Simulation summary

| compound | case | functional | remark | ¹⁷O isotropic hyperfine coupling constant [MHz] | ¹⁷O hyperfine tensor eigenvalue closest to zero [MHz] | ¹⁷O HFC tensor principal value of intermediate magnitude [MHz] | oxygen-17 principal hyperfine parameter A of largest magnitude [MHz] |
|---|---|---|---|---|---|---|---|
| InGaZnO4 (amorphous, low density, 5.24 g/cm³) | O atom (neighbours Ga at 1.87 Å (which has 4 O), Zn at 1.88 Å (4 O), In at 2.07 Å (3 O); 3.45 Å from the defect) at an O vacancy holding one H (charge 0; as H on metal; the missing O was bonded to 2 Ga and 2 Zn; nearest metals Ga at 1.7 Å, Zn at 2.5 Å, Ga at 2.9 Å, In at 3.3 Å and Zn at 3.5 Å) | DFT-r2SCAN | not checked against measurements; a learned potential made the glass; this form is never the stable one in HSE06 | -48.6 | -38.9 | -39.2 | -67.6 |